Simulation summary

[ωB97M-V//r2SCAN+rVV10] HCOOH on an initially clean, non-crystalline InGaZnO4 surface, coverage 0.86 per nm², reacted: split into CHO2 (on In and Zn) and H (on O), 1 O-H bond opened (remark: not checked against measurements; one small patch, and a learned potential made the glass; other products may be lower): reactive adsorption energy relative to the gas-phase molecule (negative = exothermic) = -2.43 eV
[r2SCAN+rVV10] Br2 adsorbed on bare W(110), coverage 0.88 per nm², reacted: split into 2 × Br (on W), 1 Br-Br bond opened (remark: this method missed its lab check): reactive adsorption energy relative to the gas-phase molecule (negative = exothermic) = -5.88 eV
[r2SCAN+rVV10] TiCl4 on the clean bixbyite Y2O3(111) surface, coverage 0.52 per nm², reacted: split into TiCl3 (on O) and Cl (on Y), 1 Ti-Cl bond opened (remark: not checked against measurements; other products may be lower): reactive adsorption energy relative to the gas-phase molecule (negative = exothermic) = -3.84 eV
[rev-vdW-DF2] Cl2 adsorbed on Ru(0001), with a quarter layer of O in hcp hollows (2×2), coverage 0.99 per nm², reacted: split into 2 × Cl (on Ru), 1 Cl-Cl bond opened (remark: not checked against measurements; other products may be lower): reactive adsorption energy relative to the gas-phase molecule (negative = exothermic) = -4.12 eV
[rev-vdW-DF2//r2SCAN+rVV10] Co(CO)3(NO) adsorbed on silicon (100)-(2×1) with one OH and one H on every dimer, the OH groups lined up on the same side of the row, coverage 0.85 per nm², reacted: CoC3HNO4 (with H from the surface, on Si) (remark: not checked against measurements; other products may be lower): reactive adsorption energy relative to the gas-phase molecule (negative = exothermic) = -1.55 eV
[rev-vdW-DF2//r2SCAN+rVV10] O3 adsorbed on bare Si0.5Ge0.5(100), with buckled dimers (p(2×2)), coverage 0.82 per nm², reacted: split into 3 × O (on Si), 2 O-O bonds opened (remark: the same calculation in r2SCAN+rVV10 missed its lab check; one random arrangement of the alloy; other products may be lower): reactive adsorption energy relative to the gas-phase molecule (negative = exothermic) = -12.09 eV
[RPBE-D3//r2SCAN+rVV10] F2 adsorbed on the clean anatase TiO2(101) surface, coverage 0.86 per nm², reacted: split into 2 × F (on Ti), 1 F-F bond opened (remark: not checked against measurements; other products may be lower): reactive adsorption energy relative to the gas-phase molecule (negative = exothermic) = -2.77 eV
[rev-vdW-DF2] Hf(OEt)4 adsorbed on TiN(111), with a full layer of O in the places of the next N, and H on one O in three, coverage 0.62 per nm², reacted: HfC8H22O4 (with H2 from the surface, on O) (remark: not checked against measurements; an idealized termination; counts from the monomer, though the vapour can be largely dimers; other products may be lower): reactive adsorption energy relative to the gas-phase molecule (negative = exothermic) = -2.33 eV
[ωB97M-V//r2SCAN+rVV10] acetylacetone (enol) adsorbed on dried amorphous SiO2, with strained, exposed Si and 1.4 free OH per nm², coverage 0.69 per nm², reacted: split into C5H7O2 (on Si) and H (on O), 1 O-H bond opened (remark: the same calculation in r2SCAN+rVV10 missed its lab check; one small patch, and a learned potential made the glass; the surface is metastable, as it has a lower form; other products may be lower): reactive adsorption energy relative to the gas-phase molecule (negative = exothermic) = -2.65 eV
[HSE06-D3//r2SCAN+rVV10] InMe3 adsorbed on bare AlN(10-10), coverage 1.08 per nm², reacted: split into InCH3 (on N) and 2 × CH3 (on Al), 2 In-C bonds opened (remark: not checked against measurements; other products may be lower): reactive adsorption energy relative to the gas-phase molecule (negative = exothermic) = -3.20 eV
[r2SCAN+rVV10] SiF4/NiSi(010) adsorption system, bare substrate, Pnma axes with b < a and b < c, coverage 0.89 per nm², reacted: split into SiF3 (on Si) and F (on Si), 1 Si-F bond opened (remark: not checked against measurements; the thin slab distorts; the surface is metastable, as it has a lower form; other products may be lower): reactive adsorption energy relative to the gas-phase molecule (negative = exothermic) = -1.39 eV
[RPBE-D3//r2SCAN+rVV10] GaMe3 adsorbed on Ge(100)-(2×1), with one OH and one H on each dimer, and every OH on the same side of the row, coverage 0.78 per nm², reacted: split into GaC2H7O (with OH from the surface, on O) and CH3 (on Ge), 1 Ga-C bond opened (remark: not checked against measurements; other products may be lower): reactive adsorption energy relative to the gas-phase molecule (negative = exothermic) = -1.32 eV
[HSE06-D3//r2SCAN+rVV10] HfI4 adsorbed on fluorinated monoclinic HfO2(-111), with 18.3 F per nm², coverage 0.76 per nm², reacted: split into HfI3 (on F) and I (on Hf), 1 Hf-I bond opened (remark: not checked against measurements; the surface is metastable, as it has a lower form; other products may be lower): reactive adsorption energy relative to the gas-phase molecule (negative = exothermic) = -1.94 eV
[ωB97M-V//r2SCAN+rVV10] O3 adsorbed on bare β-Si3N4(0001), coverage 0.67 per nm², reacted: split into O (on Si) and O2 (on N and Si), 1 O-O bond opened (remark: not checked against measurements; the surface is metastable, as it has a lower form; other products may be lower): reactive adsorption energy relative to the gas-phase molecule (negative = exothermic) = -5.64 eV
[rev-vdW-DF2] Ta(NMe2)5 adsorbed on bare CoSi2(111), ending in a Si-Co-Si trilayer, coverage 0.91 per nm², reacted: split into TaC8H24N4 (on Co and Si) and C2H6N (on Si), 1 Ta-N bond opened (remark: not checked against measurements; other products may be lower): reactive adsorption energy relative to the gas-phase molecule (negative = exothermic) = -1.16 eV
[RPBE] H2S on the bare rhodium (111) surface, coverage 1.01 per nm², reacted: split into S (on Rh) and 2 × H (on Rh), 2 S-H bonds opened (remark: the same calculation in r2SCAN+rVV10 missed its lab check; other products may be lower): reactive adsorption energy relative to the gas-phase molecule (negative = exothermic) = -2.59 eV